First-principles data

With DFT-PBEsol, we obtain for oxygen vacancies in baddeleyite-type HfO2 (three-coordinate oxygen site, defect charge +2) (remark: a lower structure may have been missed; this charge state may not be the stable one) a distance of the nearest oxygen neighbor from the vacancy center of 2.16 Å, a d(vac–Hf) for the 2 Hf atoms closest to the vacancy of 2.27 Å, a distance from the vacancy to the 3rd nearest Hf atom of 2.29 Å, an O-to-vacancy distance d(O–vac) for the 2nd closest O atom of 2.38 Å and a distance from the vacancy to the 3rd nearest O atom of 2.48 Å.